At the DFT (r2SCAN) level, SnCu$_2$S$_3$ in Fdd2 shows a bulk-to-shear modulus ratio of 2.55, a v$_l$ of 4.90 km s⁻¹, a S-wave velocity V$_S$ of 2.49 km s⁻¹, an average acoustic velocity of 2.79 km s⁻¹, a T$_{Debye}$ of 306 K and a glass limit of κ$_{lat}$ of 0.75 W/(m K). Experimentally, SnCu2S3 (high-temperature cubic, F-43m) has a longitudinal speed of sound of 4.95 km/s (polycrystal, ultrasonic). Experimentally, SnCu2S3 (phase not stated) has a Debye temperature of 214 K.
According to DFT (r2SCAN), NiCo$_3$B$_4$ in Pm (remark: metallic, and in good metals electrons carry most of the heat) has a bulk-to-shear modulus ratio of 2.07, a v$_l$ of 8.25 km s⁻¹, a S-wave velocity V$_S$ of 4.47 km s⁻¹, an average acoustic velocity of 4.99 km s⁻¹, a T$_{Debye}$ of 753 K and a glass limit of κ$_{lat}$ of 2.5 W/(m K).
At the DFT (r2SCAN) level, Na6PbO5 in I4mm shows a bulk-to-shear modulus ratio of 1.86, a v$_l$ of 5.20 km s⁻¹, a S-wave velocity V$_S$ of 2.91 km s⁻¹, an average acoustic velocity of 3.24 km s⁻¹, a T$_{Debye}$ of 403 K and a glass limit of κ$_{lat}$ of 1.1 W/(m K).
According to DFT (r2SCAN), Sr3Lu4O9 in R3 has a bulk-to-shear modulus ratio of 2.22, a v$_l$ of 5.21 km s⁻¹, a S-wave velocity V$_S$ of 2.77 km s⁻¹, an average acoustic velocity of 3.09 km s⁻¹, a T$_{Debye}$ of 371 K and a glass limit of κ$_{lat}$ of 0.97 W/(m K).
According to DFT (r2SCAN), Mn$_9$W$_2$Sc in C2 (remark: metallic, and in good metals electrons carry most of the heat) has a bulk-to-shear modulus ratio of 1.21, a v$_l$ of 4.67 km s⁻¹, a S-wave velocity V$_S$ of 2.93 km s⁻¹, an average acoustic velocity of 3.23 km s⁻¹, a T$_{Debye}$ of 394 K and a glass limit of κ$_{lat}$ of 0.99 W/(m K).
According to DFT (r2SCAN), La2WO6 in P212121 has a bulk-to-shear modulus ratio of 2.52, a v$_l$ of 5.12 km s⁻¹, a S-wave velocity V$_S$ of 2.61 km s⁻¹, an average acoustic velocity of 2.93 km s⁻¹, a T$_{Debye}$ of 354 K and a glass limit of κ$_{lat}$ of 0.95 W/(m K).
According to DFT (r2SCAN), MgP3O9 in Cc has a bulk-to-shear modulus ratio of 1.16, a v$_l$ of 5.61 km s⁻¹, a S-wave velocity V$_S$ of 3.55 km s⁻¹, an average acoustic velocity of 3.90 km s⁻¹, a T$_{Debye}$ of 498 K and a glass limit of κ$_{lat}$ of 1.3 W/(m K).
At the DFT (r2SCAN) level, SrTiO3 in P21/m shows a bulk-to-shear modulus ratio of 2.27, a v$_l$ of 5.72 km s⁻¹, a S-wave velocity V$_S$ of 3.01 km s⁻¹, an average acoustic velocity of 3.37 km s⁻¹, a T$_{Debye}$ of 395 K and a glass limit of κ$_{lat}$ of 1.0 W/(m K). When SrTiO3 (Pm-3m) is measured, the Debye temperature is 490 K. When SrTiO3 (perovskite, Pm-3m) is measured, the longitudinal speed of sound is 8.029 km/s (298 K, Hill average of single-crystal elastic constants, ultrasonic pulse) and the transverse speed of sound is 4.77 km/s (isotropic aggregate).
At the r²SCAN+rVV10 level, In$_2$TeS$_4$ in I4/m shows a bulk-to-shear modulus ratio of 1.46, a v$_l$ of 3.37 km s⁻¹, a S-wave velocity V$_S$ of 2.02 km s⁻¹, an average acoustic velocity of 2.23 km s⁻¹, a T$_{Debye}$ of 226 K and a glass limit of κ$_{lat}$ of 0.48 W/(m K).
At the r²SCAN+rVV10 level, Ca$_5$Se$_4$S in Immm shows a bulk-to-shear modulus ratio of 1.44, a v$_l$ of 5.44 km s⁻¹, a S-wave velocity V$_S$ of 3.26 km s⁻¹, an average acoustic velocity of 3.61 km s⁻¹, a T$_{Debye}$ of 367 K and a glass limit of κ$_{lat}$ of 0.77 W/(m K).
At the r²SCAN+rVV10 level, Sb2Te2Se in R3m shows a bulk-to-shear modulus ratio of 1.62, a v$_l$ of 3.12 km s⁻¹, a S-wave velocity V$_S$ of 1.82 km s⁻¹, an average acoustic velocity of 2.01 km s⁻¹, a T$_{Debye}$ of 191 K and a glass limit of κ$_{lat}$ of 0.38 W/(m K).
At the DFT (r2SCAN) level, Pt2ZnGa3 in Pmc21 (remark: metallic, and in good metals electrons carry most of the heat) shows a bulk-to-shear modulus ratio of 2.80, a v$_l$ of 4.14 km s⁻¹, a S-wave velocity V$_S$ of 2.03 km s⁻¹, an average acoustic velocity of 2.28 km s⁻¹, a T$_{Debye}$ of 273 K and a glass limit of κ$_{lat}$ of 0.74 W/(m K).
According to DFT (r2SCAN), MgZnAl4 in Cmc21 (remark: metallic, and in good metals electrons carry most of the heat) has a bulk-to-shear modulus ratio of 2.59, a v$_l$ of 5.96 km s⁻¹, a S-wave velocity V$_S$ of 3.01 km s⁻¹, an average acoustic velocity of 3.37 km s⁻¹, a T$_{Debye}$ of 394 K and a glass limit of κ$_{lat}$ of 1.0 W/(m K).
According to r²SCAN+U, Mo$_4$Gd$_4$O$_{11}$ in Pbam has a bulk-to-shear modulus ratio of 2.26, a v$_l$ of 5.24 km s⁻¹, a S-wave velocity V$_S$ of 2.77 km s⁻¹, an average acoustic velocity of 3.09 km s⁻¹, a T$_{Debye}$ of 386 K and a glass limit of κ$_{lat}$ of 1.1 W/(m K).
According to r²SCAN+rVV10, Cr$_4$GaTe$_8$ in F$\bar{4}$3m (remark: metallic, and in good metals electrons carry most of the heat) has a bulk-to-shear modulus ratio of 2.68, a v$_l$ of 3.24 km s⁻¹, a S-wave velocity V$_S$ of 1.62 km s⁻¹, an average acoustic velocity of 1.81 km s⁻¹, a T$_{Debye}$ of 180 K and a glass limit of κ$_{lat}$ of 0.40 W/(m K).
At the r²SCAN+rVV10 level, Bi$_4$Y$_5$S in I4/m (remark: metallic, and in good metals electrons carry most of the heat) shows a bulk-to-shear modulus ratio of 1.62, a v$_l$ of 3.99 km s⁻¹, a S-wave velocity V$_S$ of 2.32 km s⁻¹, an average acoustic velocity of 2.57 km s⁻¹, a T$_{Debye}$ of 249 K and a glass limit of κ$_{lat}$ of 0.51 W/(m K).